YKO2(10-14) surface (space group No. 166) by r²SCAN+rVV10 → valence band maximum below the vacuum level 4.14 eV
CdTe (space group Pnma), (010) surface by r²SCAN+rVV10 → valence band maximum below the vacuum level 5.57 eV; vs experiment: CdTe (F-43m): ionisation energy = 5.72 eV
HgF2 (space group Cmce), (131) surface by r2SCAN → valence band maximum below the vacuum level 8.10 eV
Cs2SrCdI6 (space group P-3m1), (10-10) surface by r²SCAN+rVV10 → valence band maximum below the vacuum level 5.77 eV
Ba2SbI(0001) surface (space group No. 166) by r2SCAN → valence band maximum below the vacuum level 4.28 eV
Pa2BiS6(10-10) surface (space group No. 147) by r²SCAN+rVV10 → valence band maximum below the vacuum level 4.98 eV
ordered Hg0.5Zn0.5SnSb2(100) surface (space group No. 82) by r²SCAN+rVV10 → valence band maximum below the vacuum level 4.94 eV
silicon disulfide (SiS2) (space group No. 14), (100)-oriented surface by r²SCAN+rVV10 → valence band maximum below the vacuum level 6.79 eV